DFT results

With optB88-vdW, we obtain for AlGa2P2As (P-3m1, #164) (under 6 GPa) a near-Fermi-level density of states (DOS, window half-width ≈ 0.2 eV) of 0.440 states/eV per atom.

With LDA, we obtain for 1T-platinum ditelluride a near-Fermi-level density of states (DOS, window half-width ≈ 0.2 eV) of 0.446 states/eV per atom.

Calculations on Ti4SbN2S (P-6m2, #187) (in the Ti4AsN2S lattice) with SCAN yield a near-Fermi-level density of states (DOS, window half-width ≈ 0.2 eV) of 0.348 states/eV per atom.

Calculations on HgSn2MgTe4 (P2/m, #10) with r²SCAN yield a near-Fermi-level density of states (DOS, window half-width ≈ 0.2 eV) of 0.284 states/eV per atom, an isotropic shear modulus μ (Hill approximation) of 16.76 GPa, an isotropic Young's modulus in the Voigt–Reuss–Hill (VRH) scheme of 44.85 GPa, a Poisson's ratio (Voigt–Reuss–Hill average) of 0.338, a longitudinal wave speed cL in a polycrystal of 3.185 km/s and a S-wave velocity of the polycrystalline material of 1.575 km/s.